According to HSE06 (partly with r2SCAN force constants) + T-matrix and Boltzmann transport, interstitial Cr in c-BP (neutral, defect concentration 1 × 10²⁰ cm⁻³) (remark: the same calculation in r2SCAN missed its lab check; from a small supercell, whose images affect the defect strongly) has a κ_lat at 300 K with boundary scattering (L = 20 nm) of 24.0 W/(m·K), a κ_lat at 300 K with boundary scattering (L = 100 nm) of 49.6 W/(m·K) and a κ_lat at 300 K with boundary scattering (L = 1000 nm) of 94.0 W/(m·K).
At the PW6B95-D3(BJ)//ωB97X-D3(BJ) level, the formation of MoH₂Br₄ from MoBr₄ and H₂ by gas-phase oxidative addition (remark: the same calculation in ωB97M-V missed its lab check on activation energies; part of the path wasn't followed, so the barrier may be higher) shows an enthalpy change from the separated reactants to the singlet activated complex at 298 K of 172.8 kJ/mol.
At the r2SCAN+rVV10 level, wurtzite AlN with Ca on 8.33% of the cation sites and Zr on 8.33% of the cation sites ((0001) film at -3% biaxial strain, one quasi-random Al40Ca4Zr4N48 cell) shows a (Z*_11 + Z*_22)/2 of N, mean, with axis 3 along c of -2.65 e and a mean Z*_33 of N (3 ∥ c) of -2.79 e.
According to rev-vdW-DF2//PBE0-D3(BJ), the gas-phase reaction Ru(CH2CHCH2)2(cod) → Ru(cyclo[CH2CH2CHCHCH2CHCHCH])(CH2CHCH2) + CH3CHCH2 (cod: 1,5-cyclooctadiene) (remark: not checked against measurements) has a ΔH_r(T = 298 K) of 124.4 kJ/mol.
At the PBEsol ΔSCF on r2SCAN+rVV10 geometries level, a surface Ni atom (bonded to 6 Si, and to Mo of the adsorbate; 1.3 Å below the adsorbate-free surface's top heavy atom) beside intact adsorbed MoO2Cl2 on bare NiSi(010), in the setting Pnma, whose b is the shortest axis (coverage 0.89 per nm²) (remark: its lab check passed, but had no case like this; the thin slab distorts; the surface is metastable, as it has a lower form; its calibration, in a metal, may not carry over) shows a binding energy of the Ni 2p3/2 photoemission line (zero at the Fermi level, calibrated using one measured line) of 853.47 eV.
According to r2SCAN meta-GGA, an N vacancy near the interface of Al2O3 on Al0.25Ga0.75N(0001) (1.5 Å into the Al0.25Ga0.75N from interface 1, the Ga face, (0001), of Al0.25Ga0.75N against Al2O3, total charge +1, reaction: the N vacancy + H2 → 2 H on its cations) (remark: one path at one site in one model; the H2 is bound to the site; the start is hardly a minimum; only H's modes are counted, with one too many at the saddle; not checked against measurements) has a ΔZPE of the forward barrier for H of -0.021 eV, a change in forward barrier height due to zero-point energy, deuterated of -0.015 eV, a change in reverse barrier height due to zero-point energy, H case of 0.014 eV, a zero-point shift of the backward barrier, ²H of 0.010 eV, a reaction ZPE change, products minus reactants, with ¹H of -0.035 eV and a difference in zero-point energy between products and reactants, with deuterium of -0.025 eV.
At the B2GP-PLYP-D3(BJ)//ωB97X-D3(BJ) level, Br⁺ fragment ion production via e⁻ + BBr₂ → BBr + Br⁺ + 2e⁻ in the gas phase (remark: not checked against measurements) shows a thermodynamic threshold (T = 0 K) of 14.53 eV.
According to DFT (PBEsol), tetragonal (P42/nmc) Hf0.5Zr0.5O2 with uncompensated vacancies on 3.12% of the O sites (clamped to the polar phase's (111) plane at +2% biaxial strain, in its own lowest orientation, one quasi-random Hf16Zr16O62 cell) (remark: not checked against measurements; the tetragonal cell is distorted, and is tetragonal only on average; the atoms moved further after the cell was relaxed, which leaves some stress) has a pseudocubic lattice parameter, shortest axis of 5.078 Å, a middle pseudocubic lattice parameter of 5.089 Å and a longest pseudocubic lattice constant of 5.203 Å.
According to HSE06 on r2SCAN+rVV10 geometries, AlN:Si with compensating cation vacancies, layered hexagonal with the layers fixed flat, cation-site fractions 18.8% Si and 6.25% vacant (zero external stress, random alloy modelled by one Al₃₆Si₉N₄₈ SQS) (remark: not checked against measurements) has a relative energy (wurtzite phase = 0) of 228.6 meV per formula unit.
According to r2SCAN+rVV10, polar orthorhombic (Pca21) Hf0.5Zr0.5O2 with N on 1.56% of the anion sites and F on 1.56% of the anion sites (zero external stress, random alloy modelled by one Hf₁₆Zr₁₆O₆₂NF SQS) has a direction-averaged clamped-strain static permittivity of 22.6, a clamped static relative permittivity along a (long axis) of 19.9, a static dielectric constant along b at fixed strain of 24.1 and a static dielectric constant along the polar c axis at fixed strain of 23.8.
According to LAK on r2SCAN geometries, an In atom (neighbours O at 2.09, 2.10, 2.11, 2.17 and 2.21 Å; nearest metal Ga at 3.07 Å; 2.34 Å from the defect) at an O vacancy (charge +1; the missing O was bonded to 4 In; nearest metals In at 1.9 Å, In at 2.1 Å, In at 2.3 Å, In at 2.5 Å and Ga at 3.4 Å) in In-Ga-O in the amorphous phase (In:Ga at. ratio 2:1) (remark: not checked against measurements; a learned potential made the glass; it may ionize in a larger cell; the isotropic part lacks core polarization; this form is never the stable one in HSE06) has an isotropic part of the ¹¹⁵In hyperfine tensor of 222 MHz, a smallest-magnitude eigenvalue of the In-115 hyperfine matrix of 210 MHz, a principal hyperfine parameter A_ii of ¹¹⁵In (second largest in magnitude) of 212 MHz and a principal hyperfine parameter A_ii of ¹¹⁵In (largest in magnitude) of 244 MHz.
At the ωB97M-V//ωB97X-D3(BJ) level, the reaction IrF₂(g) → IrF(g) + F(g) (remark: not checked against measurements) shows a BDE at 0 K of 4.92 eV.
At the HISS + transition-state theory with r2SCAN prefactors level, amorphous indium gallium zinc oxide (In:Ga:Zn = 1:4:1 in atomic ratio) with interstitial hydrogen (174-atom supercell, sample 6) (remark: a learned potential made the glass; the activation energy is too high, to judge by measurements) shows an E_a from an Arrhenius fit of the defect diffusivity over 100–400 °C, charge state +1 of 1.54 eV and a log10 D_0 (cm²/s), q = +1, 100–400 °C of -0.9.
According to HISS, a stack of nitrided GeO2 on Ge(001) (IF2) (remark: one small model of the interface; the same calculation in HSE06 missed its lab check) has a VBO (VBM of Ge minus VBM of amorphous GeO₂) of 3.85 eV and a conduction band offset (CBO) of amorphous GeO₂ relative to Ge, positive if the amorphous GeO₂ CBM is higher of 1.50 eV.
According to r2SCAN+rVV10, a Si atom (in ClHSi; bonded to H and Cl, and to N of the surface) of the adsorbed product of the step N-SiH2Cl* + H → N-SiHCl* + H2 (earlier: SiH2Cl2 binds at N-H and loses Cl as HCl) on Si₃N₄(0001) (β phase, NH₂: 6.0 nm⁻², NH: 6.0 nm⁻²) (areal coverage of 0.67 per square nanometer) (remark: the product may have lower forms) has a bond distance R(Si–H) of 1.49 Å, a bond distance R(Si–Cl) of 2.09 Å, a silicon–nitrogen bond distance to the surface of 1.69 Å and a height above the topmost non-hydrogen atom of the adsorbate-free surface of 1.6 Å.
At the r2SCAN+rVV10 level, Mo(CO)6 adsorbed on a full inhibitor layer of ethanol (bound by EtOH + OH* → C2H5O* + H2O; 5.4 per nm²), less one molecule per cell, on amorphous Al₂O₃ with 7.2 OH/nm² (simulation cell cross-section 1.11 nm²) (remark: not checked against measurements; one patch of a glass that a learned potential made; the slab has a lower form) shows an adsorption energy of the intact molecule, negative when bound of -0.76 eV.